At the PBEsol level, the Pt-Ag-Sn compound Pt₂AgSn₄ (R3̄m) shows an energy of formation of -0.40 eV per atom.
According to r2SCAN, copper niobium oxide (CuNbO₃) (R3̄) has an onset of strong absorption (10 per μm) of 1.452 eV, a reflectance at 589 nm of 41.19 %, a refractive index at 589 nm of 3.390, an extinction coefficient at 589 nm of 1.945, a refractive index at 193 nm of 1.910 and an extinction coefficient at 193 nm of 1.389.
At the r2SCAN level, Cd4PbTe5 (R-3m) (at 4.5 GPa) shows a change in volume of -7.175 %.
At the PET-OMat-S (machine-learned potential) level, Ba2 H1 O3 V1 (Immm) (external pressure of 3 GPa) shows a volume of 15.2 Å³ per atom.
At the HSE06 level, the Co-Pt-Cd compound Co₄Pt₅Cd (P4/mmm) shows a net moment of 1.02 μB per atom.
According to r2SCAN, the Pt-Ni-Al compound PtNi₄Al₅ (P4/m) (-2% biaxial strain parallel to (001)) has a volume of 12.2 Å³ per atom.
According to PBEsol, yttrium iron carbide (YFe₂C₆) (P6/mmm) (lattice parameters set to YFe₂O₆ values) has a net moment of 0.42 μB per atom.
According to LDA, Sr5CaCd4 (P4/mmm) has a density of states within about 0.2 eV of the Fermi level of 0.771 states/eV per atom.
According to PBEsol, wurtzite-kesterite Ag₂ZnSiS₄ (external pressure of 1.5 GPa) has a computed band gap of 1.75 eV. Experimentally, Ag2ZnSiS4 (monoclinic, Pc) at ambient pressure has a band gap of 3.28 eV (direct).
At the LDA+SOC level, aluminium antimonide (AlSb) (R3̄m) (external pressure of 2 GPa) shows a density of states within about 0.2 eV of the Fermi level of 0.517 states/eV per atom and a mean Fermi velocity of 13.48 10⁵ m/s.
At the HSE06+D3 level, selenium(VI) oxide (SeO₃) (Cmcm) (external pressure of 1 GPa) (remark: doubtful) shows a hole mass (harmonic mean over directions) of 3.135 m_e.
According to MACE-MPA-0 (machine-learned potential), the V-Ga compound VGa₂ (P6₂22) has a lowest optical phonon at the zone centre (negative if imaginary) of 60.61 cm⁻¹.